Cu2Pt (space group R32) was studied in vdW-DF, where its density of states within about 0.2 eV of the Fermi energy equals 0.492 states/eV per atom.

Within DFT-PBE, a sheet of CuCdAsBr is found to have a density of states within about 0.2 eV of the Fermi energy of 0.243 states/eV per atom.

Within DFT-PBEsol, Hf1 Si2 Ta1 (space group P2₁/m, No. 11) is found to have a density of states within about 0.2 eV of the Fermi energy of 0.414 states/eV per atom.

Hf2 N4 Ti1 V1 (space group Cmmm, No. 65) was studied in DFT-PBE, where its density of states within about 0.2 eV of the Fermi energy equals 0.406 states/eV per atom, its spin polarization P close to the Fermi level equals -6.09 % and its largest atomic spin magnetic moment equals 1.455 Bohr magnetons.

Ni1 Ru1 Si4 (space group R3̄m, No. 166) (at 3 GPa) was studied in DFT (r2SCAN), where its density of states within about 0.2 eV of the Fermi energy equals 0.309 states/eV per atom.

Within DFT (LDA), Ca3ZrCAs2 (space group P-6m2) is found to have a density of states within about 0.2 eV of the Fermi energy of 0.416 states/eV per atom.

Within DFT-PBEsol, C2 P1 Ta1 (space group R3m, No. 160) is found to have a density of states within about 0.2 eV of the Fermi energy of 0.719 states/eV per atom and a Fermi-surface average of v_F of 2.507 10⁵ m/s.

Within DFT-PBE, ordered Ta₀.₅Nb₀.₅N (space group P6̄m2, No. 187) (+3% biaxial strain in the (11-20) plane, other dimensions held) is found to have a density of states within about 0.2 eV of the Fermi energy of 0.201 states/eV per atom, a Fermi-surface average of v_F of 3.759 10⁵ m/s, an E_strained − E_unstrained of 43.44 meV/atom and a mean biaxial stress (tension positive) of 20.19 GPa.

Within DFT (r2SCAN), Ge1 Pd1 Pt1 Si1 (space group Pm, No. 6) (+1.6% uniaxial strain along [100]) is found to have a density of states within about 0.2 eV of the Fermi energy of 0.268 states/eV per atom, an E_strained − E_unstrained of 1.774 meV/atom and a uniaxial stress (+ tensile, − compressive) of 2.355 GPa.

Al6 Nb1 W1 (space group P4/mmm, No. 123) was studied in DFT-PBEsol, where its density of states within about 0.2 eV of the Fermi energy equals 0.450 states/eV per atom, its polycrystalline shear modulus in the Voigt-Reuss-Hill approximation equals 91.44 GPa, its E_VRH equals 226.1 GPa, its elastic stiffness constant C11 equals 217.7 GPa, its elastic stiffness constant C12 equals 140.9 GPa and its elastic stiffness constant C13 equals 70.60 GPa.

Within DFT-PBE, Al4 Co1 Mn1 Ni4 (space group P4mm, No. 99) (+1% biaxial strain in the (001) plane) is found to have a density of states within about 0.2 eV of the Fermi energy of 0.512 states/eV per atom, a spin polarization P close to the Fermi level of 0.85 %, a largest atomic spin magnetic moment of 3.255 Bohr magnetons, an E_strained − E_unstrained of 1.398 meV/atom and a mean biaxial stress (tension positive) of 1.774 GPa.

Hf1 S2 Se2 W1 (space group P3m1, No. 156) was studied in SCAN, where its density of states within about 0.2 eV of the Fermi energy equals 0.146 states/eV per atom.